Simulation summary

Zn2Al3(010) surface (Immm), 14.2 Å film
functional: DFT (PBEsol)
surface energy γ: 1.02 J/m²

V2C(10-10) surface (P-3m1), 12.4 Å film
functional: DFT-LDA
electron work function: 3.55 eV

C54-TiSi2(001) surface, 4.3 Å film
functional: DFT (PBE)
density of electronic states g(E) within roughly 0.2 eV on either side of the Fermi level: 0.790 states/eV per atom

Bi3SbPO4Cl (P1)
functional: DFT (PBE)
V/N: 19.2 Å³ per atom

LiNbO3-type LiTaO3(11-20) surface, 7.7 Å film
functional: PW91
remark: doubtful: it includes the strain energy of another functional's geometry
surface energy γ: 1.38 J/m²

ZrSn3S3Se5 (Pm), neutral Se interstitial (Se(i)), 24-atom cell
functional: B3LYP
calculated largest gap near EF: 1.432 eV
calculated energy gap between occupied and unoccupied states: 1.432 eV

Na3VO4 (I-42m), Mo at the vanadium position (Mo(V)), 1 in 4
functional: DFT (PBE)
total spin moment ms of the cell: 1 μB
maximum atom-resolved spin moment: 0.594 μB

B3 BeSe
functional: DFT (PBEsol)
ε(0): 7.8

TiSiC2 (P3m1), In at the Si position (In(Si)) (site 3 of 3), 11.1% In
functional: DFT (PBEsol)
lattice parameter a: 3.213 Å
lattice constant c: 15.94 Å
mean dopant–neighbour distance over the 4 closest atoms: 2.193 Å
relative variation of the volume per atom: 2.533 %

Cd8Zn4Se3S5Te4 (P1)
functional: r2SCAN meta-GGA
me*: 0.13 m0

FeNiB2(010) surface (Amm2), 4.4 Å film
functional: PET-OMat-S (machine-learned potential)
surface energy γ: 2.84 J/m²

NbW2CrP2 (P4mm)
functional: DFT (PBE)
second-order elastic constant C33: 345.4 GPa
second-order elastic constant C44: 91.38 GPa
Hill-averaged Poisson ratio: 0.229
polycrystalline P-wave velocity: 5.662 km s⁻¹
isotropic aggregate VS: 3.358 km s⁻¹
Debye temperature from elastic constants: 452.9 K

YAlO3 (Imma), neutral O vacancy defect (Vac(O)) (5-fold site), 40-atom cell
functional: r2SCAN meta-GGA
calculated largest gap near EF: 2.820 eV
calculated energy gap between occupied and unoccupied states: 2.070 eV

MgZn3O4 (Amm2), neutral Mg interstitial (Mg(i)), 32-atom cell
functional: DFT (PBEsol)
maximum host-atom displacement: 1.350 Å

MgCd2O3(11-20) surface (P3m1), 5.2 Å film
functional: PET-MAD-S 1.6+D3(BJ) (machine-learned potential)
surface energy γ: 1.19 J/m²

YScInN3(010) surface (Imm2), 7.1 Å film
functional: r2SCAN+D3(BJ)-ATM
surface energy γ: 1.27 J/m²

HfCo2 (Fd-3m)
functional: DFT-LDA
density of electronic states g(E) within roughly 0.4 eV on either side of the Fermi level: 1.275 states/eV per atom

ZrHf3O8(100) surface (Cmmm), 6.8 Å film
functional: r2SCAN+D3(BJ)-ATM
ionization potential (IP): 7.74 eV

CrReO6 (P21/m)
functional: rev-vdW-DF2
V/N: 11.8 Å³ per atom

rocksalt PbSe(001) surface (Fm-3m), 12.4 Å film
functional: PBE0@PBE
CBM depth below vacuum: 3.12 eV
lab value: PbSe (Fm-3m): electron affinity = 4.2 eV

LaBr2Cl (Pm), Ca at the La position (Ca(La)) (next to 7 Br and 2 Cl), 25% Ca
functional: optB86b-vdW
total spin moment ms of the cell: 1 μB
maximum atom-resolved spin moment: 0.236 μB

KIn4(100) surface (I4/mmm), 7.4 Å film
functional: r2SCAN+D3(BJ)
density of electronic states g(E) within roughly 0.2 eV on either side of the Fermi level: 0.575 states/eV per atom

Na3AgS2 (Ibam), neutral S vacancy defect (Vac(S)), 24-atom cell, from the pure elements
functional: r2SCAN meta-GGA
ΔEf: 3.76 eV

Ta2NbCN2(010) surface (Amm2), 4.6 Å film
functional: DFT-LDA
density of electronic states g(E) within roughly 0.2 eV on either side of the Fermi level: 1.066 states/eV per atom